DFT results

* wolframite-type NiMoO4 (space group P2/c): r²SCAN+U calculated density 5.69 g/cm^3, energy above the convex hull of competing phases -65 meV atom⁻¹